When the reaction O-H* + SiMe3(NMe2) → O-SiMe3* + HNMe2 (first ligand exchange) on hydroxylated monoclinic HfO2(-111), with 2.3 terminal OH, 2.3 bridging OH and 2.3 H2O per nm² (periodic cell with a 1.31 nm² cross section) is calculated with r²SCAN+rVV10 (remark: this method missed its lab check on barriers; a higher saddle may lie on the way; a lower path may exist), the activation barrier (from the adsorbed state) is 0.55 eV and the transition-state energy (relative to the separated reactants) is -0.27 eV.

When the etch step (*N)2(*NH)SiF + CHF3(g) → (*N)2SiF2 + *NH(CHF2) (CHF3 breaking the Si-N back bond (to *NH)) on β-Si3N4(0001) with 6.0 NH2 and 6.0 NH per nm² (1.50 nm² cell) is calculated with HSE06-D3(BJ)//r²SCAN+rVV10 with a ωB97M-V cluster correction (remark: r2SCAN+rVV10 missed its lab check on barriers), the activation barrier (from the adsorbed state) is 4.79 eV, the transition-state energy (relative to the separated reactants) is 4.46 eV, the reverse barrier is 1.64 eV and the overall barrier (largest rise from any state to a later one) is 4.79 eV.

We ran r²SCAN+rVV10 on the etch step (*O)3Si(OH) + SF4(g) → (*O)3SiF + SF3(OH)(g) (SF4 replacing OH) on OH-terminated α-cristobalite SiO2(101) (4.9 single silanols/nm²) (lateral cell area of 1.63 nm²) (remark: this method missed its lab check on barriers) and found that its activation barrier (from the adsorbed state) is 0.89 eV, its transition-state energy (relative to the separated reactants) is 0.39 eV, its reverse barrier (from the adsorbed products) is 0.90 eV and its overall barrier (largest rise from any state to a later one, desorption included) is 0.89 eV.

We ran r²SCAN+rVV10 on the etch step (*Si)2(*SiH)Si(OH) + HF(g) + HF(g) → (*Si)2(*SiH)SiF + HF(g) + H2O(g) (HF replacing OH, with a second HF as the proton's relay) on Si(100)-(2×1):H,OH in which every dimer carries one OH and one H and every OH sits on the same side of the row (lateral cell area of 1.18 nm²) (remark: this method missed its lab check on barriers; a barrierless path may exist; a higher saddle may lie on the way; the saddle covers only a later part of the step) and found that its activation barrier (from the adsorbed state) is 0.46 eV, its transition-state energy (relative to the separated reactants) is -0.73 eV and its overall barrier (largest rise from any state to a later one, desorption included) is 0.90 eV.